crystal; case; functional; remark; forward activation barrier from the adsorbed reactant [eV]
AlH(hfac)(a) → AlH(a) + hfac(a) on the ruthenium (0001) surface; hfac: hexafluoroacetylacetonate; optB88-vdW//rev-vdW-DF2; the same calculation in rev-vdW-DF2 missed its lab check; 1.26
the reaction Mo(N(CH3)2)4* → Mo(N(CH3)2)3* + N(CH3)2* on Mo(110) precovered with 3.4 C2H5 per nm²; 1.75 nm² cell; RPBE//rev-vdW-DF2; the reactant is unbound in this method, so this means little; 0.56